DFT results

Formula; Space group; measured; Method; Result
Sb2Se5W; No. 1; -; r2SCAN+rVV10; "density 6.35 g/cm³; energy above competing phases 47 meV/atom; cohesive energy 3.80 eV/atom"
CaFO3V; No. 11; -; r2SCAN; "density 3.65 g/cm³; energy above competing phases 15 meV/atom; cohesive energy 5.85 eV/atom"
Hf2NiO6Sr; No. 139; -; r2SCAN+U; "density 7.21 g/cm³; energy above competing phases 199 meV/atom"
C3N; C2/m; -; r2SCAN+rVV10; "density 2.54 g/cm³; energy above competing phases 222 meV/atom; cohesive energy 6.77 eV/atom"
Al2O5Zr; No. 2; -; r2SCAN; "density 4.01 g/cm³; energy above competing phases 78 meV/atom; cohesive energy 6.78 eV/atom"
C3GaN5; No. 59; -; r2SCAN+rVV10; "density 3.29 g/cm³; energy above competing phases 150 meV/atom; cohesive energy 5.60 eV/atom"
CoMn3; No. 63; -; r2SCAN; "density 7.21 g/cm³; energy above competing phases 64 meV/atom; cohesive energy 3.71 eV/atom; states at Fermi level 0.46 per eV per atom"
barringerite (diiron phosphide); -; density = 6.8 g/cm³ (300 K); r2SCAN; "density 7.21 g/cm³; energy above competing phases 19 meV/atom; cohesive energy 4.54 eV/atom; states at Fermi level 0.44 per eV per atom"
Be2GeN2O; No. 36; -; r2SCAN; "density 4.40 g/cm³; energy above competing phases 55 meV/atom; cohesive energy 5.43 eV/atom"
MoTe5Ti2V; No. 11; -; r2SCAN+rVV10; "density 6.80 g/cm³; energy above competing phases 123 meV/atom; cohesive energy 4.27 eV/atom; states at Fermi level 0.23 per eV per atom"
Al4N5Y; No. 29; -; r2SCAN+rVV10; "density 3.89 g/cm³; energy above competing phases 41 meV/atom; cohesive energy 6.04 eV/atom"
MgRu5; No. 5; -; r2SCAN; "density 9.85 g/cm³; energy above competing phases 70 meV/atom; cohesive energy 5.50 eV/atom; states at Fermi level 0.78 per eV per atom"
CuNbO3; No. 161; -; r2SCAN+U+rVV10; "density 6.14 g/cm³; energy above competing phases 48 meV/atom"
ruthenium(III) iodide (RuI3); No. 189; RuI3 (hexagonal, P63/mcm): density = 6 g/cm³ (298 K); r2SCAN; "density 5.55 g/cm³; cohesive energy 2.67 eV/atom"
AgGeF3; P21/c; -; r2SCAN; "density 4.80 g/cm³; energy above competing phases 26 meV/atom; cohesive energy 3.80 eV/atom"
Co9MnSi2Tm5Zr; No. 156; -; r2SCAN; "density 9.83 g/cm³; energy above competing phases 60 meV/atom; states at Fermi level 0.44 per eV per atom"
O7RuSi2; No. 3; -; r2SCAN+rVV10; "density 3.41 g/cm³; energy above competing phases 82 meV/atom; cohesive energy 5.76 eV/atom; states at Fermi level 0.15 per eV per atom"
LiCaGe3; P-3m1; -; PBEsol; "density 4.23 g/cm³; energy above competing phases 39 meV/atom; states at Fermi level 0.14 per eV per atom"
O6Re2Ru; No. 14; -; r2SCAN; "density 9.83 g/cm³; energy above competing phases 90 meV/atom; cohesive energy 5.75 eV/atom; states at Fermi level 0.40 per eV per atom"
Ga5Ge7H41K12; No. 6; -; r2SCAN; "density 2.21 g/cm³; energy above competing phases 2 meV/atom"
HfO(CO3); P-1; -; r2SCAN+rVV10; "density 6.07 g/cm³; energy above competing phases 60 meV/atom; cohesive energy 6.86 eV/atom"
AsCa2Pd; No. 63; -; r2SCAN; "density 4.10 g/cm³; energy above competing phases 252 meV/atom; cohesive energy 3.66 eV/atom; states at Fermi level 0.46 per eV per atom"
NbNi2Ti; No. 6; -; r2SCAN; "density 7.89 g/cm³; energy above competing phases 27 meV/atom; cohesive energy 5.41 eV/atom; states at Fermi level 0.85 per eV per atom"
GaInS; No. 157; -; r2SCAN+rVV10; "density 5.48 g/cm³; energy above competing phases 191 meV/atom; cohesive energy 3.24 eV/atom; states at Fermi level 0.08 per eV per atom"